Relaxed structures from a DFT study of the reaction AlCl3 → AlCl2* + Cl* (dissociative adsorption) on bare anatase TiO2(101)

They can include metastable forms, forms that only their symmetry keeps from distorting, and reference structures, such as a clean host or a free molecule. Many lattices were held, and may come from another functional. Learned potentials proposed many of the starting structures, and made any amorphous part.

A slab (1 Al, 3 Cl, 96 O and 48 Ti atoms), relaxed in r2SCAN+rVV10 with the first 36 atoms held:
148
Lattice="11.3252 0 0 0 10.2475 0 0 0 27.5" pbc="T T F"
O 3.773 1.525 6
O 7.548 1.525 6
O 11.323 1.525 6
O 1.885 6.649 6
O 5.661 6.649 6
O 9.436 6.649 6
O 1.886 3.627 6.66
O 5.661 3.627 6.66
O 9.436 3.627 6.66
O 3.773 8.751 6.66
O 7.548 8.751 6.66
O 11.323 8.751 6.66
Ti 3.774 3.12 6.878
Ti 7.549 3.12 6.878
Ti 11.324 3.12 6.878
Ti 1.886 8.243 6.878
Ti 5.661 8.243 6.878
Ti 9.436 8.243 6.878
Ti 3.773 0.345 7.408
Ti 7.548 0.345 7.408
Ti 11.323 0.345 7.408
O 3.773 5.083 7.402
O 7.548 5.083 7.402
O 11.323 5.083 7.402
Ti 1.885 5.469 7.408
Ti 5.66 5.469 7.408
Ti 9.435 5.469 7.408
O 1.886 10.207 7.402
O 5.661 10.207 7.402
O 9.436 10.207 7.402
O 3.773 2.171 8.378
O 7.549 2.171 8.378
O 11.324 2.171 8.378
O 1.886 7.295 8.378
O 5.661 7.295 8.378
O 9.436 7.295 8.378
O 1.886 5.048 9.448
O 5.663 5.046 9.449
O 9.435 5.046 9.45
O -0.001 10.159 9.461
O 3.774 10.159 9.461
O 7.549 10.162 9.455
Ti 3.779 1.66 10.321
Ti 7.55 1.67 10.323
Ti 11.32 1.658 10.321
Ti 1.887 6.81 10.308
Ti 5.662 6.801 10.32
Ti 9.437 6.799 10.319
O 1.886 2.067 10.369
O 5.662 2.069 10.371
O 9.437 2.069 10.372
O 0.001 7.201 10.373
O 3.773 7.201 10.372
O 7.549 7.202 10.371
O -0.001 3.567 10.93
O 3.774 3.566 10.93
O 7.549 3.567 10.938
Ti 1.886 3.937 10.972
Ti 5.66 3.952 10.987
Ti 9.439 3.952 10.989
O 1.887 8.689 10.962
O 5.661 8.691 10.961
O 9.438 8.691 10.961
Ti 3.776 9.076 11.022
Ti 7.55 9.08 11.002
Ti 11.323 9.074 11.024
O 7.549 0.615 11.846
O 1.887 5.743 11.839
O 5.658 5.742 11.84
O 9.442 5.742 11.84
O 3.775 0.612 11.851
O 11.324 0.612 11.852
O 1.887 3.539 12.937
O 5.655 3.545 12.95
O 9.444 3.545 12.951
O 0.002 8.654 12.999
O 3.773 8.654 12.999
O 7.55 8.665 12.977
Ti 1.888 5.371 13.748
Ti 3.785 0.182 13.826
Ti 7.55 0.203 13.822
Ti 11.314 0.18 13.826
Ti 5.664 5.339 13.802
Ti 9.438 5.338 13.803
O 7.551 5.735 13.847
O 1.887 0.583 13.859
O 5.662 0.586 13.864
O 9.438 0.586 13.863
O 0.003 5.728 13.869
O 3.773 5.729 13.869
O 0 2.083 14.429
O 3.774 2.082 14.429
O 7.55 2.087 14.421
Ti 1.887 2.455 14.434
Ti 5.661 2.489 14.476
Ti 9.439 2.488 14.477
O 1.888 7.198 14.492
O 5.662 7.207 14.466
O 9.439 7.207 14.468
Ti 7.551 7.613 14.509
Ti 3.781 7.603 14.57
Ti 11.32 7.602 14.574
O 1.887 4.241 15.298
O 5.679 4.247 15.327
O 9.424 4.247 15.328
O 0.001 9.381 15.381
O 3.773 9.381 15.38
O 7.552 9.382 15.366
O 1.886 2.02 16.433
O 5.664 2.011 16.423
O 9.435 2.011 16.424
O 7.55 7.148 16.451
O 3.806 7.151 16.512
O 11.295 7.15 16.514
Ti 1.885 3.966 17.187
O 3.781 4.268 17.301
O 11.321 4.265 17.305
Ti 5.661 3.861 17.366
Ti 9.437 3.861 17.368
O 7.551 4.249 17.354
Ti 3.784 8.962 17.431
Ti 7.55 8.981 17.416
Ti 11.316 8.962 17.432
O 1.888 9.422 17.412
O 5.656 9.369 17.425
O 9.445 9.368 17.428
Ti 1.888 1.075 17.921
Ti 5.659 1.091 17.94
Ti 9.441 1.09 17.94
O 1.888 5.709 18.025
Ti 7.55 6.199 17.952
Ti 3.797 6.185 18.078
Ti 11.304 6.185 18.082
O 0.011 0.606 18.166
O 3.765 0.606 18.167
O 7.55 0.582 18.153
O 5.679 5.691 18.158
O 9.422 5.691 18.158
O 5.651 2.7 18.786
O 9.45 2.698 18.787
O 1.888 2.806 18.812
O 7.551 7.807 18.817
O 0.017 7.833 18.862
O 3.758 7.833 18.86
Al 1.892 3.633 20.383
Cl 0.155 4.957 20.467
Cl 3.627 4.954 20.467
Cl 1.891 2.171 21.879

A slab (1 Al, 3 Cl, 96 O and 48 Ti atoms), relaxed in r2SCAN+rVV10 with the first 36 atoms held:
148
Lattice="11.3252 0 0 0 10.2475 0 0 0 27.5" pbc="T T F"
O 3.773 1.525 6
O 7.548 1.525 6
O 11.323 1.525 6
O 1.885 6.649 6
O 5.661 6.649 6
O 9.436 6.649 6
O 1.886 3.627 6.66
O 5.661 3.627 6.66
O 9.436 3.627 6.66
O 3.773 8.751 6.66
O 7.548 8.751 6.66
O 11.323 8.751 6.66
Ti 3.774 3.12 6.878
Ti 7.549 3.12 6.878
Ti 11.324 3.12 6.878
Ti 1.886 8.243 6.878
Ti 5.661 8.243 6.878
Ti 9.436 8.243 6.878
Ti 3.773 0.345 7.408
Ti 7.548 0.345 7.408
Ti 11.323 0.345 7.408
O 3.773 5.083 7.402
O 7.548 5.083 7.402
O 11.323 5.083 7.402
Ti 1.885 5.469 7.408
Ti 5.66 5.469 7.408
Ti 9.435 5.469 7.408
O 1.886 10.207 7.402
O 5.661 10.207 7.402
O 9.436 10.207 7.402
O 3.773 2.171 8.378
O 7.549 2.171 8.378
O 11.324 2.171 8.378
O 1.886 7.295 8.378
O 5.661 7.295 8.378
O 9.436 7.295 8.378
O 3.774 10.167 9.45
O 7.548 10.167 9.45
O 1.887 5.038 9.458
O 5.661 5.04 9.456
O 9.436 5.038 9.458
O 11.324 10.169 9.454
Ti 3.776 1.674 10.32
Ti 7.547 1.675 10.321
Ti 11.324 1.672 10.319
Ti 1.887 6.788 10.313
Ti 5.662 6.797 10.322
Ti 9.437 6.789 10.314
O 1.887 2.074 10.372
O 5.661 2.077 10.373
O 9.435 2.074 10.372
O -0.001 7.195 10.373
O 3.772 7.194 10.37
O 7.551 7.194 10.37
O -0.001 3.566 10.949
O 1.886 8.691 10.939
O 5.662 8.691 10.939
O 9.437 8.69 10.939
O 3.773 3.566 10.958
O 7.549 3.566 10.958
Ti 1.885 3.943 11.014
Ti 9.437 3.943 11.012
Ti 5.661 3.959 11.002
Ti -0.001 9.073 10.997
Ti 3.771 9.074 10.989
Ti 7.552 9.075 10.988
O -0.001 0.625 11.848
O 3.772 0.613 11.841
O 7.55 0.613 11.841
O 1.885 5.735 11.845
O 5.661 5.746 11.845
O 9.439 5.735 11.845
O 1.87 3.53 12.987
O 9.453 3.529 12.986
O 5.66 3.555 12.974
O -0.001 8.672 12.954
O 3.776 8.664 12.958
O 7.547 8.664 12.957
Ti 3.781 0.206 13.803
Ti 7.542 0.207 13.804
Ti 11.324 0.224 13.806
Ti 1.888 5.322 13.789
Ti 5.662 5.337 13.82
Ti 9.436 5.326 13.789
O 1.886 0.606 13.874
O 5.661 0.588 13.868
O 9.436 0.606 13.873
O 0 5.709 13.868
O 3.775 5.721 13.854
O 7.548 5.721 13.852
O 3.786 2.088 14.412
O 7.536 2.089 14.411
O 1.886 7.211 14.428
O 9.438 7.209 14.428
O 11.324 2.072 14.548
Ti 5.661 2.495 14.5
O 5.662 7.211 14.452
Ti 0.001 7.605 14.477
Ti 3.769 7.61 14.486
Ti 7.554 7.611 14.485
Ti 1.902 2.465 14.555
Ti 9.42 2.467 14.552
O 1.919 4.266 15.35
O 9.405 4.267 15.349
O -0.001 9.374 15.323
O 3.774 9.367 15.343
O 7.549 9.367 15.342
O 5.662 4.26 15.369
O 5.662 2.025 16.444
O 3.756 7.127 16.443
O 7.567 7.127 16.443
O 0 7.18 16.433
O 2.067 2.06 16.499
O 9.255 2.06 16.497
O 0 4.414 17.16
Ti 1.834 3.912 17.311
Ti 9.488 3.914 17.309
Ti 11.324 9.014 17.333
Ti 5.661 3.861 17.413
Ti 3.801 8.959 17.383
Ti 7.525 8.958 17.384
O 1.907 9.416 17.366
O 5.663 9.352 17.36
O 9.417 9.413 17.366
O 3.753 4.228 17.471
O 7.571 4.23 17.469
O 11.324 0.631 17.905
Ti 1.932 1.004 18.013
Ti 9.394 1.008 18.008
Ti 5.664 1.087 17.951
Ti 3.763 6.194 17.959
Ti 7.56 6.193 17.958
Ti 0 6.263 17.966
O 5.662 5.702 18.143
O 3.806 0.568 18.161
O 7.521 0.567 18.161
O 1.871 5.717 18.171
O 9.453 5.717 18.169
O 1.38 2.788 18.73
O 9.941 2.788 18.728
O 5.663 2.681 18.817
O 3.781 7.812 18.803
O 7.544 7.811 18.803
O 0 7.895 18.776
Al 11.322 2.342 19.885
Cl 1.615 0.682 20.433
Cl 9.714 0.688 20.437
Cl 0.002 3.894 21.318

A slab (1 Al, 3 Cl, 96 O and 48 Ti atoms), relaxed in r2SCAN+rVV10 with the first 36 atoms held:
148
Lattice="11.3252 0 0 0 10.2475 0 0 0 27.5" pbc="T T F"
O 3.773 1.525 6
O 7.548 1.525 6
O 11.323 1.525 6
O 1.885 6.649 6
O 5.661 6.649 6
O 9.436 6.649 6
O 1.886 3.627 6.66
O 5.661 3.627 6.66
O 9.436 3.627 6.66
O 3.773 8.751 6.66
O 7.548 8.751 6.66
O 11.323 8.751 6.66
Ti 3.774 3.12 6.878
Ti 7.549 3.12 6.878
Ti 11.324 3.12 6.878
Ti 1.886 8.243 6.878
Ti 5.661 8.243 6.878
Ti 9.436 8.243 6.878
Ti 3.773 0.345 7.408
Ti 7.548 0.345 7.408
Ti 11.323 0.345 7.408
O 3.773 5.083 7.402
O 7.548 5.083 7.402
O 11.323 5.083 7.402
Ti 1.885 5.469 7.408
Ti 5.66 5.469 7.408
Ti 9.435 5.469 7.408
O 1.886 10.207 7.402
O 5.661 10.207 7.402
O 9.436 10.207 7.402
O 3.773 2.171 8.378
O 7.549 2.171 8.378
O 11.324 2.171 8.378
O 1.886 7.295 8.378
O 5.661 7.295 8.378
O 9.436 7.295 8.378
O 7.549 10.167 9.446
O 1.889 5.037 9.47
O 5.659 5.04 9.453
O 9.439 5.042 9.452
O 3.772 10.169 9.451
O 11.324 10.167 9.458
Ti 0.006 1.664 10.317
Ti 3.773 1.676 10.32
Ti 7.546 1.678 10.318
Ti 1.885 6.772 10.314
Ti 5.658 6.798 10.321
Ti 9.438 6.806 10.312
O 1.888 2.074 10.377
O 5.661 2.078 10.37
O 9.439 2.075 10.368
O -0.001 7.193 10.376
O 3.77 7.192 10.375
O 7.55 7.196 10.368
O 1.885 8.691 10.938
O 5.659 8.691 10.937
O 9.438 8.691 10.939
O 0.002 3.566 10.95
O 3.773 3.566 10.962
O 7.55 3.567 10.953
Ti 9.442 3.944 10.985
Ti 5.66 3.958 10.999
Ti 0.007 9.07 11.014
Ti 3.765 9.074 10.991
Ti 7.547 9.076 10.983
Ti 1.885 3.938 11.05
O 0.014 0.621 11.85
O 3.769 0.621 11.844
O 7.547 0.615 11.833
O 5.662 5.743 11.843
O 9.437 5.742 11.843
O 1.875 5.736 11.859
O 1.883 3.53 13.021
O 9.462 3.542 12.956
O 5.654 3.551 12.972
O 0 8.665 12.973
O 3.764 8.674 12.951
O 7.551 8.668 12.95
Ti 0.013 0.2 13.806
Ti 3.78 0.216 13.8
Ti 7.542 0.213 13.797
O 9.443 0.604 13.843
Ti 1.881 5.294 13.799
Ti 5.653 5.334 13.816
Ti 9.436 5.362 13.768
O 1.891 0.604 13.9
O 5.661 0.6 13.856
O 3.766 5.713 13.857
O 7.547 5.719 13.858
O 11.321 5.707 13.887
O 7.547 2.095 14.39
O 1.883 7.212 14.432
O 5.657 7.216 14.41
O 9.434 7.208 14.443
O 0.002 2.074 14.521
O 3.784 2.081 14.472
Ti 5.664 2.497 14.501
Ti 9.439 2.465 14.459
Ti 0.012 7.598 14.538
Ti 3.758 7.604 14.472
Ti 7.54 7.618 14.476
Ti 1.896 2.443 14.656
O 9.407 4.252 15.331
O 0 9.381 15.342
O 3.788 9.368 15.333
O 7.551 9.381 15.332
O 1.895 4.271 15.394
O 5.642 4.263 15.366
O 5.74 2.03 16.44
O 9.316 2.027 16.429
O 3.781 7.138 16.411
O 7.504 7.149 16.425
O 0.016 7.165 16.47
O 1.97 2.071 16.57
Ti 9.447 3.96 17.24
Ti 1.859 3.854 17.327
O 11.31 4.339 17.273
Ti 3.805 9.002 17.342
O 9.43 9.409 17.323
Ti 5.643 3.843 17.414
O 7.553 4.215 17.44
Ti 0.005 8.987 17.359
Ti 7.555 8.963 17.385
O 1.892 9.433 17.37
O 5.695 9.362 17.372
O 3.743 4.196 17.484
Ti 5.69 1.078 17.94
Ti 9.422 1.05 17.893
Ti 3.757 6.222 17.933
Ti 7.521 6.2 17.927
O 3.834 0.611 18.021
O 9.407 5.735 18.03
O 11.286 0.575 18.105
O 1.895 5.736 18.108
O 5.647 5.692 18.138
Ti 0.019 6.236 18.061
O 7.581 0.569 18.211
Ti 1.895 0.937 18.245
O 5.658 2.67 18.818
O 9.765 2.747 18.777
O 3.786 7.834 18.763
O 7.578 7.8 18.794
O 11.306 7.889 18.813
O 1.393 2.775 18.892
Al 11.206 3.018 19.83
Cl 2.121 0.217 20.344
Cl 11.229 5.13 20.41
Cl 10.817 1.884 21.546

A slab (1 Al, 3 Cl, 96 O and 48 Ti atoms), relaxed in r2SCAN+rVV10 with the first 36 atoms held:
148
Lattice="11.3252 0 0 0 10.2475 0 0 0 27.5" pbc="T T F"
O 3.773 1.525 6
O 7.548 1.525 6
O 11.323 1.525 6
O 1.885 6.649 6
O 5.661 6.649 6
O 9.436 6.649 6
O 1.886 3.627 6.66
O 5.661 3.627 6.66
O 9.436 3.627 6.66
O 3.773 8.751 6.66
O 7.548 8.751 6.66
O 11.323 8.751 6.66
Ti 3.774 3.12 6.878
Ti 7.549 3.12 6.878
Ti 11.324 3.12 6.878
Ti 1.886 8.243 6.878
Ti 5.661 8.243 6.878
Ti 9.436 8.243 6.878
Ti 3.773 0.345 7.408
Ti 7.548 0.345 7.408
Ti 11.323 0.345 7.408
O 3.773 5.083 7.402
O 7.548 5.083 7.402
O 11.323 5.083 7.402
Ti 1.885 5.469 7.408
Ti 5.66 5.469 7.408
Ti 9.435 5.469 7.408
O 1.886 10.207 7.402
O 5.661 10.207 7.402
O 9.436 10.207 7.402
O 3.773 2.171 8.378
O 7.549 2.171 8.378
O 11.324 2.171 8.378
O 1.886 7.295 8.378
O 5.661 7.295 8.378
O 9.436 7.295 8.378
O 1.887 5.046 9.447
O 5.662 5.045 9.449
O 9.435 5.044 9.449
O 0 10.158 9.461
O 3.773 10.158 9.461
O 7.549 10.161 9.455
Ti 3.779 1.657 10.321
Ti 7.549 1.669 10.323
Ti 11.32 1.657 10.321
Ti 1.887 6.808 10.307
Ti 5.662 6.799 10.32
Ti 9.437 6.798 10.32
O 1.887 2.065 10.368
O 5.661 2.067 10.37
O 9.437 2.067 10.371
O 0 7.199 10.372
O 3.772 7.199 10.373
O 7.549 7.201 10.371
O 3.774 3.565 10.929
O 7.549 3.565 10.936
O 11.324 3.565 10.929
Ti 1.887 3.936 10.971
Ti 5.659 3.95 10.987
Ti 9.439 3.949 10.987
O 1.886 8.688 10.961
O 5.66 8.689 10.96
O 9.437 8.689 10.96
Ti 3.775 9.074 11.022
Ti 7.548 9.078 11.002
Ti 11.322 9.073 11.023
O 7.549 0.613 11.846
O 1.886 5.74 11.838
O 5.657 5.739 11.84
O 9.441 5.739 11.839
O 0 0.609 11.852
O 3.774 0.609 11.851
O 1.887 3.534 12.935
O 5.655 3.54 12.949
O 9.442 3.54 12.949
O 3.773 8.65 12.999
O 0.002 8.65 12.998
O 7.55 8.661 12.976
Ti 1.887 5.366 13.747
Ti 3.784 0.174 13.826
Ti 7.548 0.198 13.822
Ti 11.314 0.175 13.826
Ti 5.663 5.333 13.801
Ti 9.437 5.333 13.801
O 7.549 5.728 13.848
O 1.887 0.577 13.86
O 5.66 0.579 13.865
O 9.437 0.58 13.865
O 0.001 5.722 13.87
O 3.771 5.722 13.869
O 0 2.078 14.427
O 3.774 2.078 14.427
O 7.549 2.081 14.421
Ti 1.885 2.45 14.433
Ti 5.658 2.483 14.476
Ti 9.437 2.483 14.476
O 1.887 7.192 14.491
O 5.661 7.202 14.464
O 9.438 7.203 14.463
Ti 7.549 7.608 14.507
Ti 3.78 7.596 14.572
Ti 11.318 7.597 14.572
O 1.886 4.234 15.297
O 5.674 4.241 15.327
O 9.422 4.241 15.326
O 0 9.376 15.381
O 3.772 9.375 15.381
O 7.55 9.375 15.365
O 1.886 2.014 16.434
O 5.662 2.005 16.424
O 9.438 2.005 16.424
O 7.549 7.141 16.448
O 3.804 7.144 16.512
O 11.294 7.145 16.512
Ti 1.888 3.958 17.186
O 7.548 4.244 17.35
O 3.777 4.259 17.303
O 11.318 4.26 17.302
Ti 5.661 3.855 17.367
Ti 9.438 3.855 17.366
Ti 3.782 8.957 17.431
Ti 7.548 8.975 17.416
Ti 11.314 8.956 17.433
O 1.886 9.416 17.412
O 5.653 9.363 17.427
O 9.443 9.364 17.426
Ti 1.886 1.069 17.922
Ti 5.658 1.085 17.941
Ti 9.44 1.086 17.941
Ti 7.548 6.192 17.948
O 1.886 5.702 18.022
Ti 3.794 6.179 18.079
Ti 11.303 6.178 18.078
O 0.009 0.6 18.169
O 3.763 0.6 18.168
O 7.549 0.577 18.152
O 5.677 5.685 18.156
O 9.42 5.685 18.156
O 5.652 2.694 18.786
O 9.444 2.695 18.786
O 1.885 2.798 18.815
O 7.548 7.801 18.814
O 0.016 7.826 18.86
O 3.757 7.826 18.86
Al 1.884 3.628 20.385
Cl 0.149 4.954 20.465
Cl 3.62 4.951 20.467
Cl 1.877 2.18 21.895

A slab (1 Al, 3 Cl, 96 O and 48 Ti atoms), relaxed in r2SCAN+rVV10 with the first 36 atoms held:
148
Lattice="11.3252 0 0 0 10.2475 0 0 0 27.5" pbc="T T F"
O 3.773 1.525 6
O 7.548 1.525 6
O 11.323 1.525 6
O 1.885 6.649 6
O 5.661 6.649 6
O 9.436 6.649 6
O 1.886 3.627 6.66
O 5.661 3.627 6.66
O 9.436 3.627 6.66
O 3.773 8.751 6.66
O 7.548 8.751 6.66
O 11.323 8.751 6.66
Ti 3.774 3.12 6.878
Ti 7.549 3.12 6.878
Ti 11.324 3.12 6.878
Ti 1.886 8.243 6.878
Ti 5.661 8.243 6.878
Ti 9.436 8.243 6.878
Ti 3.773 0.345 7.408
Ti 7.548 0.345 7.408
Ti 11.323 0.345 7.408
O 3.773 5.083 7.402
O 7.548 5.083 7.402
O 11.323 5.083 7.402
Ti 1.885 5.469 7.408
Ti 5.66 5.469 7.408
Ti 9.435 5.469 7.408
O 1.886 10.207 7.402
O 5.661 10.207 7.402
O 9.436 10.207 7.402
O 3.773 2.171 8.378
O 7.549 2.171 8.378
O 11.324 2.171 8.378
O 1.886 7.295 8.378
O 5.661 7.295 8.378
O 9.436 7.295 8.378
O 9.435 5.044 9.449
O 1.887 5.046 9.451
O 5.662 5.044 9.453
O 0 10.16 9.459
O 3.773 10.159 9.465
O 7.548 10.162 9.451
Ti 3.777 1.636 10.313
Ti 0.002 1.66 10.318
Ti 7.543 1.672 10.32
Ti 1.891 6.804 10.31
Ti 5.66 6.796 10.321
Ti 9.437 6.805 10.311
O 1.888 2.066 10.37
O 5.66 2.068 10.371
O 9.437 2.067 10.368
O 3.772 7.195 10.379
O 7.55 7.196 10.371
O 11.324 7.195 10.375
O 0 3.564 10.93
O 3.773 3.567 10.937
O 7.549 3.563 10.94
Ti 1.895 3.937 10.981
Ti 5.65 3.948 10.993
Ti 9.439 3.939 10.977
O 1.885 8.687 10.956
O 5.662 8.688 10.955
O 9.437 8.689 10.95
Ti 0 9.072 11.018
Ti 7.545 9.077 10.995
Ti 3.775 9.061 11.065
O 0 0.613 11.85
O 7.548 0.612 11.84
O 1.89 5.742 11.845
O 5.654 5.742 11.846
O 9.438 5.738 11.841
O 3.775 0.614 11.852
O 1.877 3.542 12.948
O 9.449 3.538 12.95
O 5.66 3.549 12.956
O 0.001 8.653 12.986
O 3.771 8.657 13.003
O 7.549 8.661 12.968
Ti 3.783 0.141 13.813
Ti 0.002 0.184 13.815
Ti 7.531 0.201 13.811
Ti 5.659 5.334 13.804
Ti 1.896 5.362 13.761
Ti 9.438 5.358 13.761
O 1.887 0.58 13.861
O 5.659 0.575 13.865
O 9.438 0.587 13.855
O 3.772 5.71 13.903
O 7.551 5.721 13.862
O 11.323 5.717 13.875
O 3.78 2.091 14.39
O 7.542 2.082 14.399
Ti 1.904 2.453 14.448
Ti 9.433 2.456 14.448
O 9.435 7.206 14.443
O 0 2.07 14.471
Ti 5.644 2.481 14.479
O 1.885 7.198 14.479
O 5.662 7.205 14.455
Ti 7.541 7.614 14.499
Ti 0 7.596 14.555
Ti 3.78 7.565 14.693
O 1.881 4.24 15.323
O 5.675 4.237 15.345
O 9.423 4.243 15.328
O 0.001 9.377 15.363
O 3.781 9.393 15.389
O 7.542 9.379 15.358
O 2.005 2.015 16.416
O 5.65 1.997 16.429
O 9.333 2.014 16.425
O 7.539 7.155 16.442
O 3.799 7.165 16.533
O 11.296 7.155 16.488
Ti 9.454 3.931 17.234
Ti 1.911 3.956 17.221
O 11.315 4.298 17.28
Ti 5.656 3.854 17.369
O 3.755 4.205 17.403
O 7.57 4.196 17.423
Ti 3.79 8.903 17.414
Ti 0.006 8.965 17.391
Ti 7.526 8.97 17.407
O 1.895 9.39 17.395
O 5.665 9.372 17.439
O 9.428 9.394 17.382
Ti 1.924 1.042 17.883
Ti 9.422 1.035 17.889
Ti 7.534 6.196 17.939
Ti 5.643 1.092 17.955
O 1.881 5.729 18.014
O 0 0.575 18.065
O 5.683 5.692 18.093
O 9.417 5.701 18.063
Ti -0.001 6.21 18.067
O 3.76 0.616 18.187
O 7.564 0.596 18.18
Ti 3.779 6.119 18.378
O 1.528 2.715 18.771
O 5.669 2.695 18.794
O 9.806 2.7 18.792
O 7.559 7.797 18.808
O 0.001 7.854 18.839
O 3.767 7.864 18.892
Al 0.015 2.928 19.719
Cl 11.314 4.997 20.407
Cl 3.724 5.23 20.421
Cl 0.023 1.521 21.282

A slab (1 Al, 3 Cl, 96 O and 48 Ti atoms), relaxed in r2SCAN+rVV10 with the first 36 atoms held:
148
Lattice="11.3252 0 0 0 10.2475 0 0 0 27.5" pbc="T T F"
O 3.773 1.525 6
O 7.548 1.525 6
O 11.323 1.525 6
O 1.885 6.649 6
O 5.661 6.649 6
O 9.436 6.649 6
O 1.886 3.627 6.66
O 5.661 3.627 6.66
O 9.436 3.627 6.66
O 3.773 8.751 6.66
O 7.548 8.751 6.66
O 11.323 8.751 6.66
Ti 3.774 3.12 6.878
Ti 7.549 3.12 6.878
Ti 11.324 3.12 6.878
Ti 1.886 8.243 6.878
Ti 5.661 8.243 6.878
Ti 9.436 8.243 6.878
Ti 3.773 0.345 7.408
Ti 7.548 0.345 7.408
Ti 11.323 0.345 7.408
O 3.773 5.083 7.402
O 7.548 5.083 7.402
O 11.323 5.083 7.402
Ti 1.885 5.469 7.408
Ti 5.66 5.469 7.408
Ti 9.435 5.469 7.408
O 1.886 10.207 7.402
O 5.661 10.207 7.402
O 9.436 10.207 7.402
O 3.773 2.171 8.378
O 7.549 2.171 8.378
O 11.324 2.171 8.378
O 1.886 7.295 8.378
O 5.661 7.295 8.378
O 9.436 7.295 8.378
O 7.549 10.166 9.445
O 1.884 5.035 9.469
O 5.659 5.041 9.451
O 9.438 5.038 9.453
O 0.001 10.168 9.451
O 3.774 10.165 9.457
Ti -0.001 1.672 10.319
Ti 3.768 1.661 10.317
Ti 7.552 1.675 10.318
Ti 1.889 6.77 10.313
Ti 5.66 6.803 10.311
Ti 9.441 6.795 10.321
O 1.885 2.072 10.377
O 5.66 2.072 10.368
O 9.437 2.075 10.371
O 0.003 7.19 10.375
O 3.774 7.19 10.376
O 7.548 7.193 10.367
O 3.771 3.564 10.95
O 1.888 8.689 10.937
O 5.66 8.689 10.938
O 9.439 8.69 10.937
O 0 3.564 10.96
O 7.548 3.565 10.951
Ti 1.887 3.935 11.048
Ti 5.655 3.941 10.984
Ti 9.438 3.955 10.998
Ti 0.007 9.071 10.991
Ti 3.764 9.068 11.013
Ti 7.55 9.073 10.982
O 0.005 0.617 11.844
O 3.76 0.617 11.85
O 7.551 0.611 11.833
O 5.662 5.738 11.843
O 9.436 5.74 11.842
O 1.897 5.733 11.858
O 0.01 8.668 12.95
O 7.548 8.662 12.949
O 1.89 3.525 13.019
O 5.636 3.535 12.954
O 9.444 3.545 12.971
O 3.774 8.66 12.972
Ti 3.76 0.192 13.807
Ti 7.555 0.207 13.796
Ti 11.319 0.209 13.8
O 5.655 0.595 13.847
Ti 1.894 5.288 13.798
Ti 9.446 5.327 13.817
Ti 5.666 5.355 13.768
O 1.882 0.596 13.902
O 9.437 0.593 13.858
O 0.008 5.705 13.859
O 3.778 5.699 13.888
O 7.552 5.711 13.86
O 7.55 2.089 14.387
O 1.892 7.206 14.428
O 5.665 7.201 14.44
O 9.442 7.211 14.406
O 3.771 2.068 14.517
O 11.314 2.075 14.471
Ti 5.656 2.458 14.459
Ti 9.432 2.49 14.499
Ti 0.014 7.597 14.47
Ti 3.762 7.589 14.536
Ti 7.559 7.613 14.475
Ti 1.875 2.437 14.653
O 5.691 4.243 15.329
O 3.775 9.373 15.342
O 7.548 9.372 15.331
O 11.308 9.36 15.332
O 1.878 4.265 15.393
O 9.456 4.257 15.365
O 5.781 2.019 16.428
O 9.356 2.025 16.437
O 7.596 7.141 16.424
O 11.317 7.129 16.409
O 3.757 7.157 16.468
O 1.805 2.065 16.568
Ti 5.652 3.953 17.24
Ti 1.915 3.846 17.324
O 3.788 4.332 17.27
Ti 11.293 8.995 17.34
O 5.668 9.402 17.322
Ti 9.455 3.837 17.414
O 7.546 4.208 17.438
Ti 3.766 8.979 17.359
Ti 7.542 8.955 17.384
O 1.881 9.425 17.369
O 9.402 9.355 17.373
O 0.029 4.189 17.481
Ti 5.676 1.043 17.892
Ti 9.408 1.071 17.935
Ti 0.017 6.214 17.931
Ti 7.578 6.192 17.926
O 11.264 0.606 18.012
O 5.691 5.727 18.029
O 3.811 0.566 18.11
O 1.878 5.728 18.105
O 9.451 5.684 18.142
Ti 3.753 6.228 18.058
O 7.516 0.563 18.208
Ti 1.877 0.931 18.244
O 5.333 2.741 18.775
O 9.441 2.662 18.816
O 7.521 7.793 18.793
O 11.313 7.827 18.76
O 3.789 7.879 18.811
O 2.381 2.768 18.891
Al 3.892 3.008 19.83
Cl 1.634 0.217 20.344
Cl 3.865 5.12 20.409
Cl 4.288 1.865 21.539
